DFT results

We ran scalar-relativistic MP2 on an isolated La⁰–Hf⁰ atom pair (lowest state found, classical two-body scattering using the repulsive portion of V(R), COM collision energy) (remark: not checked against measurements; far from CCSD(T), as second order isn't enough) and found that its transport cross section at 100 eV is 5.62 Å², its transport cross section at 300 eV is 3.67 Å² and its transport cross section at 1000 eV is 2.12 Å².
We ran scalar-relativistic MP2 on an isolated Li⁰–Tc⁰ atom pair (lowest state found, classical two-body scattering using the repulsive portion of V(R), COM collision energy) (remark: not checked against measurements) and found that its transport cross section at 100 eV is 1.92 Å², its transport cross section at 300 eV is 1.01 Å², its transport cross section at 1000 eV is 0.443 Å² and its transport cross section at 3000 eV is 0.170 Å².
When an isolated pair of neutral Nb atoms (lowest electronic state found, classical scattering by the repulsive part of the potential, by centre-of-mass energy) is calculated with scalar-relativistic LDA (remark: not checked against measurements), the transport cross section at 100 eV is 4.37 Å², the transport cross section at 300 eV is 2.96 Å², the transport cross section at 1000 eV is 1.70 Å² and the transport cross section at 3000 eV is 0.889 Å².
When an isolated Pd⁰–Ba⁰ atom pair (lowest state found, classical two-body scattering using the repulsive portion of V(R), COM collision energy) is calculated with scalar-relativistic MP2 (remark: not checked against measurements), the transport cross section at 100 eV is 5.23 Å² and the transport cross section at 300 eV is 3.51 Å².